Calculated properties

Calculations on orthorhombic V₄Y₃EuO₁₆ (#21) with r2SCAN yield a J_s of 0.22 T. Calculations on MgCdNp2O8 (Cmmm) with r2SCAN yield a m_e* along c of 1.7 m₀, an electron effective mass m_e* along the a direction of 10 m₀ and an electron effective mass along [010] of 13 m₀. Calculations on tetragonal Zn₃Sc₂La (#123) with r2SCAN yield a La atomic magnetic moment μ(La) of 0.12 Bohr magnetons and a Sc atomic magnetic moment μ(Sc) of 0.06 Bohr magnetons. With r2SCAN, we obtain for tetragonal Cu₄Y (#139) an imaginary dielectric function ε_2 (interband only) at 0.5 eV of 63, an imaginary dielectric function ε_2 (interband only) at 0.75 eV of 30, an imaginary dielectric function ε_2 (interband only) at 1 eV of 31, an imaginary dielectric function ε_2 (interband only) at 1.25 eV of 34, an imaginary dielectric function ε_2 (interband only) at 1.5 eV of 15 and an imaginary dielectric function ε_2 (interband only) at 2 eV of 7.7.